First-principles data

Within DFT (PBEsol), Bi5Ti2S12 (space group C2/m, monoclinic) is found to have an average DOS within approximately ±0.4 eV of the Fermi level of 0.415 states/eV per atom, a Voigt–Reuss–Hill shear modulus of 18.35 GPa, an E_VRH of 49.47 GPa, a VRH Poisson's ratio of 0.348, a longitudinal wave velocity of the polycrystalline aggregate of 3.724 km s⁻¹ and an aggregate shear-wave velocity V_S of 1.798 km s⁻¹.
Within HSE06 hybrid DFT, WNb3Ta2 (space group Cmmm, orthorhombic) is found to have an average DOS within approximately ±0.4 eV of the Fermi level of 1.005 states/eV per atom, a maximum zone-centre phonon frequency ω_max of the modelled cell of 217.7 cm⁻¹ and an E_mix (ref. Nb5W and Ta5W, both Cmmm) of 4.669 meV per atom.